[r2SCAN] orthorhombic Nb4Si in Cmcm: density = 7.59 g cm⁻³, signed distance to the hull of all other phases (positive above) = 120 meV atom⁻¹, cohesive energy = 6.35 eV atom⁻¹, total DOS at the Fermi energy = 0.85 per eV per atom; vs experiment: Nb4Si (hexagonal): density = 8.01 g/cm³ (theoretical density)
[r2SCAN+rVV10] CaV2O6 in C2/m: density = 3.26 g cm⁻³, signed distance to the hull of all other phases (positive above) = -7 meV atom⁻¹, cohesive energy = 6.07 eV atom⁻¹